crystal  symmetry  theory  result
Sm5Ru19P12  P-62m  r2SCAN meta-GGA  shortest Ru–P distance 2.26 Å; shortest Sm–P distance 2.99 Å; shortest Sm–Ru distance 3.04 Å
NbMn4Al  F-43m  r2SCAN meta-GGA  average Nb Bader charge 0.75 e; average Mn Bader charge -0.40 e; average Al Bader charge 0.83 e